First-principles data

Within r²SCAN, Ti₂TcGa (P4/mmm, no. 123) is found to have a net moment of 0.0 μB per atom.